DFT results

Compound	Space group	Case	Method	Remark	Result	experimental value
rock-salt BaO	-	-	HSE06	-	E_f -2.6 eV/atom	formation enthalpy -548 kJ/mol (298.15 K)
Zr2FeNi6	C2/m	(021) surface	r2SCAN	-	work function Φ 4.1 eV	-
Ag5BaLa4	P4/mmm	-	r2SCAN	-	total magnetic moment per atom 0.0 μB/atom	-
AlC2Ta3	P63/mmc	-	r2SCAN	-	r.m.s. velocity on the Fermi surface 4.82 10⁵ m/s; ħω_p,a 1.83 eV; intraband plasma frequency for b-axis polarisation 1.83 eV; ħω_p,c 1.57 eV	-
Hg4Se5Zn	R3m	-	r²SCAN+rVV10	-	E_f -0.3 eV/atom	-
KMn3O6	Cm	temperature: 300	Boltzmann equation in r²SCAN+U	-	r2SCAN+U BTE mode-averaged phonon linewidth normalized by frequency at 300 K 1.28 %; κC/(κP + κC) at T = 300 K (r2SCAN+U phonon BTE) 2.84 %	-
GaAlN2	Pna21	temperature: 300	r2SCAN	-	phonon thermal conductivity κph in the direction where it is highest, from the Boltzmann equation with r2SCAN at 300 K 110.67 W m⁻¹ K⁻¹; mean κ_lat at 300 K with no phonon–isotope scattering (r2SCAN phonon BTE) 114.69 W m⁻¹ K⁻¹; τ_4ph⁻¹/τ_tot⁻¹ for heat-carrying modes (r2SCAN-BTE, T = 300 K) 2.0 %; phonon MFP at 50% of cumulative κL at 300 K from the Boltzmann transport equation with r2SCAN 846.3 nm; a-axis lattice thermal conductivity at 300 K (r2SCAN, phonon BTE) 109.41 W m⁻¹ K⁻¹; phonon thermal conductivity along b at 300 K from r²SCAN Boltzmann transport calculations 110.48 W m⁻¹ K⁻¹	-
CdS4Zn3	P-43m	-	AMSET without the carriers' screening of phonons (r²SCAN's bands fitted to HSE06's, with spin-orbit coupling)	-	POP share of the total hole scattering rate at 900 K (pure crystal) 92 %; AMSET p-type PF_best/PF_worst at 900 K and the optimal doping for the best axis 1.0; doping-optimised p-type AMSET power factor along the most favourable axis at 900 K 22.7 μW/(cm K²); AMSET-predicted p-type electrical conductivity at a carrier density of 10¹⁹ cm⁻³ and T = 900 K 8 S/cm; AMSET-calculated mobility at 900 K for a hole concentration of 10¹⁹ cm⁻³ 5 cm2/V·s	-
Cr3InMg2S8	R-3m	-	HSE06	-	calculated E_gap 2.7 eV	-
orthorhombic LaScO3	Pnma	temperature: 300, mass of: La, mass: 88.9	Boltzmann equation in r²SCAN, with La's mass set to 88.9	-	relative coherence contribution to the lattice thermal conductivity at 300 K (BTE, r2SCAN, one element's mass changed) 9.16 %; four-phonon scattering fraction for heat-carrying modes at 300 K from the Boltzmann transport equation with r2SCAN and an altered atomic mass for one element 8.3 %; Λ50 at 300 K (phonon BTE, r2SCAN, mass of one element changed) 46.6 nm; BTE-calculated LTC along the a axis at 300 K using r2SCAN with one element assigned a different mass 4.76 W m⁻¹ K⁻¹; phonon thermal conductivity along the b axis at T = 300 K from r²SCAN Boltzmann transport calculations with the mass of one atomic species modified 5.55 W m⁻¹ K⁻¹; κph ∥ c (300 K, phonon BTE, DFT-r2SCAN, modified mass for one element) 5.51 W m⁻¹ K⁻¹	-
θ-Al2O3	C2/m	-	a fit to the RPA's screening (on r²SCAN's bands)	-	inverse screening length 1.47 Å⁻¹	-
Dy4O8RaSr	Pmc21	-	PBE0	4f levels left out	calculated minimum direct band gap 5.77 eV; calculated Eg^SOC 5.72 eV	-
FeMoO7V	P-1	-	harmonic phonons in HSE06 (as a correction to r²SCAN's, with PBEsol+U's Born charges)	-	mean phonon wavenumber at the HSE06 level 401 cm⁻¹; HSE06 zero-point energy 74.6 meV/atom; lowest phonon frequency at cell-doubling wavevectors (HSE06, negative if imaginary) 37 cm⁻¹; highest phonon wavenumber from the HSE06 hybrid functional 1073 cm⁻¹; HSE06-calculated single-axis √⟨u²⟩ of V at T = 0 K 0.0381 Å; HSE06 mean force constant of V 797 N/m	-
AlGeO3	P-31m	-	r2SCAN	-	calculated E_gap 3.2 eV	-
SiTi3	P42/n	wavelength: 633, thickness: 10	PBEsol	-	mean absorption cross section per unit volume of a small sphere in water at wavelengths from 400 to 700 nm 14.8 μm² per μm³; mean absorption cross section per unit volume of a small sphere in water at wavelengths from 700 to 1350 nm 5.0 μm² per μm³; imaginary part of the interband dielectric function averaged over 800–2500 nm 42.4	-
AgCdInSe3	I-42d	-	r²SCAN+rVV10	-	crystallographic density Dx 5.68 g/cm³; ΔE vs. competing phases 3 meV/atom; cohesive energy per atom 3.11 eV/atom	-